tetragonal CuSrTeF (P4/nmm), native F interstitial
functional: r2SCAN with HSE06 band edges
transition level ε(0/-) measured from the VBM: 0.08 eV
transition level ε(0/-) measured down from the CBM: 2.46 eV